DFT results

* diamond cubic Si [Fd-3m], Ga on Si's site next to Ga on Si's site, charge -1, spin 1/2, about D3d symmetry, nucleus: Si with 4 Si at 2.36 Å, 6.54 Å from the atom with the most spin, mean of 6 alike: PBEsol on HSE06 geometries net spin on the atom (in its Voronoi cell) 0.003 electrons